Relaxed structures from a DFT study of Al(N(CH3)2) adsorbed on Al/Rh-terminated RhAl(110) precovered with 5.9 P per nm²

They can include metastable forms and reference structures, such as a clean host or a free molecule. Learned potentials proposed many of the starting structures, and made any amorphous part.

A slab (Al33C2H6NP6Rh32), relaxed in rev-vdW-DF2 with the first 32 atoms held:
80
Lattice="10.3569 0 0 -3.4523 9.7646 0 0 0 25" pbc="T T F"
Rh 0.863 1.221 6
Al 3.452 1.221 6
Rh 6.042 1.221 6
Al 8.631 1.221 6
Al 0 3.662 6
Rh 2.589 3.662 6
Al 5.178 3.662 6
Rh 7.768 3.662 6
Rh -0.863 6.103 6
Al 1.726 6.103 6
Rh 4.315 6.103 6
Al 6.905 6.103 6
Al -1.726 8.544 6
Rh 0.863 8.544 6
Al 3.452 8.544 6
Rh 6.042 8.544 6
Al 0 0 8.114
Rh 2.589 0 8.114
Al 5.178 0 8.114
Rh 7.768 0 8.114
Rh -0.863 2.441 8.114
Al 1.726 2.441 8.114
Rh 4.315 2.441 8.114
Al 6.905 2.441 8.114
Al -1.726 4.882 8.114
Rh 0.863 4.882 8.114
Al 3.452 4.882 8.114
Rh 6.042 4.882 8.114
Rh -2.589 7.324 8.114
Al 0 7.324 8.114
Rh 2.589 7.324 8.114
Al 5.179 7.324 8.114
Rh 0.856 1.22 10.203
Rh 6.024 1.227 10.222
Rh 7.765 3.645 10.204
Al -0.006 3.666 10.238
Rh 2.588 3.668 10.203
Al 5.183 3.656 10.248
Rh -0.848 6.111 10.204
Rh 4.308 6.071 10.159
Al 6.936 6.081 10.233
Al -1.719 8.542 10.248
Rh 0.851 8.558 10.223
Al 3.421 8.566 10.243
Rh 6.069 8.562 10.16
Al 3.459 1.216 10.287
Al 8.614 1.213 10.257
Al 1.728 6.121 10.257
Al 5.197 7.311 12.067
Al 1.701 2.459 12.301
Rh 9.446 2.479 12.312
Rh 0.811 4.915 12.311
Rh 6.117 4.892 12.326
Rh 7.784 7.249 12.326
Rh 2.614 7.387 12.321
Rh 4.263 9.72 12.321
Al 6.89 2.398 12.431
Rh 4.33 2.467 12.354
Al -1.709 4.871 12.424
Al 3.462 4.946 12.44
Al 0.036 7.351 12.432
Rh -0.883 9.743 12.354
Al 6.848 9.734 12.441
Al 1.772 9.732 12.934
P 6.207 6.596 14.085
P 4.232 7.993 14.1
Al 3.423 1.242 14.44
P 0.109 2.207 14.441
P 1.407 4.044 14.44
P 1.268 0.293 14.58
P 3.596 3.589 14.581
N 4.916 0.187 14.985
H 6.195 1.877 15.216
H 0.302 8.179 15.218
C 5.964 0.93 15.726
C 1.114 8.718 15.729
H 6.888 0.335 15.787
H 1.986 8.048 15.797
H 5.617 1.163 16.747
H 0.774 8.97 16.748

A slab (Al33C2H6NP6Rh32), relaxed in rev-vdW-DF2 with the first 32 atoms held:
80
Lattice="10.3569 0 0 -3.4523 9.7646 0 0 0 25" pbc="T T F"
Rh 0.863 1.221 6
Al 3.452 1.221 6
Rh 6.042 1.221 6
Al 8.631 1.221 6
Al 0 3.662 6
Rh 2.589 3.662 6
Al 5.178 3.662 6
Rh 7.768 3.662 6
Rh -0.863 6.103 6
Al 1.726 6.103 6
Rh 4.315 6.103 6
Al 6.905 6.103 6
Al -1.726 8.544 6
Rh 0.863 8.544 6
Al 3.452 8.544 6
Rh 6.042 8.544 6
Al 0 0 8.114
Rh 2.589 0 8.114
Al 5.178 0 8.114
Rh 7.768 0 8.114
Rh -0.863 2.441 8.114
Al 1.726 2.441 8.114
Rh 4.315 2.441 8.114
Al 6.905 2.441 8.114
Al -1.726 4.882 8.114
Rh 0.863 4.882 8.114
Al 3.452 4.882 8.114
Rh 6.042 4.882 8.114
Rh -2.589 7.324 8.114
Al 0 7.324 8.114
Rh 2.589 7.324 8.114
Al 5.179 7.324 8.114
Rh 6.046 8.55 10.146
Rh 0.869 1.224 10.185
Al 3.467 1.227 10.238
Rh 6.032 1.243 10.22
Al 8.616 1.231 10.25
Rh 7.777 3.64 10.239
Rh 2.589 3.677 10.192
Rh -0.84 6.095 10.222
Rh 4.308 6.095 10.166
Al 6.931 6.078 10.248
Rh 0.849 8.544 10.218
Al 3.416 8.541 10.206
Al -0.01 3.662 10.259
Al 5.203 3.663 10.289
Al 1.722 6.116 10.29
Al -1.714 8.521 10.251
Al 5.19 7.332 12.147
Al 1.725 2.433 12.262
Al 3.482 4.945 12.34
Rh 7.777 7.244 12.332
Al -3.408 9.679 12.261
Rh 4.289 9.745 12.281
Rh -0.814 9.755 12.339
Al 5.19 0.04 12.385
Rh 4.284 2.444 12.35
Rh 9.478 2.363 12.383
Rh 0.807 4.845 12.398
Al 8.625 4.824 12.412
Rh 6.097 4.934 12.366
Rh 2.624 7.414 12.351
Al 0.016 7.311 12.463
Al 6.794 2.489 12.973
P 6.285 6.649 14.175
P 4.244 8.081 14.242
Al 8.369 0.769 14.45
P 3.133 2.678 14.443
P 2.112 0.681 14.535
P 1.158 3.873 14.49
P 0.133 1.821 14.567
N 7.073 2.051 15.03
H 5.581 0.535 15.22
H 8.388 3.708 15.28
C 5.972 1.403 15.776
C 7.53 3.239 15.784
H 6.719 3.985 15.841
H 5.145 2.111 15.937
H 6.327 1.048 16.76
H 7.835 2.962 16.808

A slab (Al33C2H6NP6Rh32), relaxed in rev-vdW-DF2 with the first 32 atoms held:
80
Lattice="10.3569 0 0 -3.4523 9.7646 0 0 0 25" pbc="T T F"
Rh 0.863 1.221 6
Al 3.452 1.221 6
Rh 6.042 1.221 6
Al 8.631 1.221 6
Al 0 3.662 6
Rh 2.589 3.662 6
Al 5.178 3.662 6
Rh 7.768 3.662 6
Rh -0.863 6.103 6
Al 1.726 6.103 6
Rh 4.315 6.103 6
Al 6.905 6.103 6
Al -1.726 8.544 6
Rh 0.863 8.544 6
Al 3.452 8.544 6
Rh 6.042 8.544 6
Al 0 0 8.114
Rh 2.589 0 8.114
Al 5.178 0 8.114
Rh 7.768 0 8.114
Rh -0.863 2.441 8.114
Al 1.726 2.441 8.114
Rh 4.315 2.441 8.114
Al 6.905 2.441 8.114
Al -1.726 4.882 8.114
Rh 0.863 4.882 8.114
Al 3.452 4.882 8.114
Rh 6.042 4.882 8.114
Rh -2.589 7.324 8.114
Al 0 7.324 8.114
Rh 2.589 7.324 8.114
Al 5.179 7.324 8.114
Rh 0.85 1.22 10.195
Al 3.452 1.213 10.241
Rh 6.037 1.232 10.22
Rh 7.787 3.641 10.225
Rh 2.587 3.657 10.191
Rh -0.837 6.097 10.241
Al 1.725 6.109 10.247
Rh 4.306 6.098 10.152
Al 6.931 6.084 10.246
Rh 0.844 8.545 10.23
Al 3.442 8.576 10.218
Rh 6.046 8.556 10.16
Al 8.617 1.219 10.292
Al -0.001 3.665 10.258
Al 5.205 3.659 10.253
Al -1.732 8.532 10.273
Al 5.177 7.314 12.139
Rh 2.588 0.038 12.349
Al 1.738 2.446 12.285
Rh 4.341 2.405 12.34
Al 3.546 4.876 12.274
Rh 6.116 4.898 12.334
Rh 2.597 7.343 12.329
Al 6.855 9.713 12.339
Rh -0.833 2.503 12.402
Al -1.696 4.887 12.44
Rh 0.912 4.915 12.39
Rh 7.729 7.246 12.35
Rh 4.237 9.697 12.355
Al 1.703 9.755 12.426
Al 6.924 2.425 12.472
Al -0.062 7.371 12.481
P 6.182 6.53 14.165
P 4.172 7.979 14.223
P 2.026 0.993 14.464
P 0.187 2.428 14.521
P 3.496 2.687 14.53
Al 1.861 6.555 14.473
P 1.694 4.118 14.554
N 0.711 7.323 15.632
H 1.738 9.172 15.625
H -0.496 5.606 15.879
H -1.339 7.155 16.126
H 0.022 9.262 16.122
C 0.941 8.648 16.178
C -0.381 6.623 16.286
H 1.247 8.6 17.241
H -0.215 6.538 17.377

A slab (Al32P6Rh32), relaxed in rev-vdW-DF2 with the first 32 atoms held:
70
Lattice="10.3569 0 0 -3.4523 9.7646 0 0 0 25" pbc="T T F"
Rh 0.863 1.221 6
Al 3.452 1.221 6
Rh 6.042 1.221 6
Al 8.631 1.221 6
Al 0 3.662 6
Rh 2.589 3.662 6
Al 5.178 3.662 6
Rh 7.768 3.662 6
Rh -0.863 6.103 6
Al 1.726 6.103 6
Rh 4.315 6.103 6
Al 6.905 6.103 6
Al -1.726 8.544 6
Rh 0.863 8.544 6
Al 3.452 8.544 6
Rh 6.042 8.544 6
Al 0 0 8.114
Rh 2.589 0 8.114
Al 5.178 0 8.114
Rh 7.768 0 8.114
Rh -0.863 2.441 8.114
Al 1.726 2.441 8.114
Rh 4.315 2.441 8.114
Al 6.905 2.441 8.114
Al -1.726 4.882 8.114
Rh 0.863 4.882 8.114
Al 3.452 4.882 8.114
Rh 6.042 4.882 8.114
Rh -2.589 7.324 8.114
Al 0 7.324 8.114
Rh 2.589 7.324 8.114
Al 5.179 7.324 8.114
Rh 0.868 1.227 10.223
Rh 6.04 1.229 10.206
Rh 2.585 3.655 10.223
Rh 7.77 3.653 10.205
Rh -0.854 6.104 10.205
Rh 4.3 6.081 10.165
Al 6.931 6.084 10.246
Rh 0.854 8.543 10.206
Al 3.425 8.563 10.248
Rh 6.057 8.566 10.166
Al 3.445 1.226 10.257
Al 8.621 1.215 10.255
Al 0.009 3.656 10.255
Al 5.188 3.667 10.254
Al 1.728 6.114 10.255
Al -1.728 8.534 10.254
Al 5.178 7.324 12.09
Rh 4.373 2.446 12.308
Rh 9.438 2.44 12.306
Rh 0.845 4.935 12.306
Rh 6.116 4.912 12.346
Rh 7.765 7.244 12.346
Rh 2.592 7.402 12.348
Rh -0.848 9.708 12.308
Rh 4.242 9.736 12.348
Al 5.14 0.027 12.446
Al 6.906 2.442 12.446
Al -1.69 4.857 12.44
Al 3.495 4.944 12.395
Al 0 7.322 12.447
Al 6.86 9.704 12.395
Al 1.728 2.44 12.562
P 6.16 6.63 14.129
P 4.199 8.016 14.13
P 1.554 0.354 14.365
P -0.184 1.589 14.362
P 3.634 3.3 14.365
P 1.891 4.526 14.361
